Calculated properties

compound; symmetry; system; theory; remark; surface energy [J/m²]; experiment
(001) NaCl-type YSb surface; -; d_slab = 15.3 Å; DFT (PBE); doubtful: it includes the strain energy of another functional's geometry; 0.51; -
(100) PdNiGe2 surface; Pmn2_1, no. 31; d_slab = 5.3 Å; DFT (PBE); doubtful: it includes the strain energy of another functional's geometry; 1.27; -
(11-20) NaBiS2 surface; R-3m, no. 166; d_slab = 16.3 Å; revPBE+D3(BJ); doubtful: it includes the strain energy of another functional's geometry; 0.82; -
(11-20) NiAs-type CrTe surface; -; d_slab = 8.2 Å; DFT (PBEsol); doubtful: it includes the strain energy of another functional's geometry; 0.64; -
(110) double perovskite Ba2CaOsO6 surface; -; d_slab = 11.9 Å; revPBE; doubtful: it includes the strain energy of another functional's geometry; 0.84; -
(100) Mg2SnO4 surface; Pbam, no. 55; d_slab = 7.8 Å; revTPSS; doubtful: it includes the strain energy of another functional's geometry; 1.64; -
(10-10) C14 Mg2Y surface; P6_3/mmc, no. 194; d_slab = 10.4 Å; DFT (PBEsol); -; 0.96; -
(110) B2 NiAl surface; Pm-3m, no. 221; d_slab = 6.1 Å; DFT (PBE); -; 1.59; -
(0001) α-Co surface; P6_3/mmc, no. 194; d_slab = 17.8 Å; DFT (PBEsol); -; 2.52; Co (β (HCP), P63/mmc): mean surface energy 2.1 J/m²
HfZr2N3; I4/mmm; (110) surface, 9.2 Å film; rev-vdW-DF2; doubtful: it includes the strain energy of another functional's geometry; 1.86; -
(100) ordered Sc0.8In0.2N surface; C2/m, no. 12; d_slab = 4.6 Å; MACE-MPA-0+D3(BJ) (machine-learned potential); -; 3.30; -
(11-20) ordered Mg0.5Zn0.5O surface; P-6m2, no. 187; d_slab = 5.2 Å; r2SCAN meta-GGA; -; 1.28; -
(010) ordered NbAs0.5P0.5 surface; Imm2, no. 44; d_slab = 8.5 Å; r2SCAN meta-GGA; -; 2.66; -
(110) γ-CuBr surface; -; d_slab = 8.1 Å; r2SCAN meta-GGA; -; 0.10; -
(11-20) CaCuP surface; P6_3/mmc, no. 194; d_slab = 8.0 Å; DFT (PBEsol); -; 1.24; -
(001) BiPO4 surface; Cmcm, no. 63; d_slab = 10.8 Å; SevenNet-0 (machine-learned potential); -; 0.30; -
(110) CoN surface; F-43m, no. 216; d_slab = 7.5 Å; vdW-DF-cx; doubtful: it includes the strain energy of another functional's geometry; 1.68; -
(001) Hf2Cd surface; I4/mmm, no. 139; d_slab = 13.7 Å; DFT (PBE); -; 2.54; -
(100) RuNiSi2 surface; P2_1, no. 4; d_slab = 13.7 Å; DFT (PBEsol); -; 2.81; -
(0001) NaMo3Se3 surface; P6_3/m, no. 176; d_slab = 8.9 Å; PW91; doubtful: it includes the strain energy of another functional's geometry; 1.02; -
zinc-blende BP; F-43m; (110) surface, 11.3 Å film; DFT (PBE); -; 1.97; -
(10-10) Ru surface; -; d_slab = 9.3 Å; PBE+rVV10L; doubtful: it includes the strain energy of another functional's geometry; 3.44; -
(11-20) Co6Cu surface; R-3m, no. 166; d_slab = 6.1 Å; SevenNet-l3i5 (machine-learned potential); -; 2.68; -
NaC; I41/acd; (110) surface, 4.7 Å film; DFT (PBE); doubtful: it includes the strain energy of another functional's geometry; 0.38; -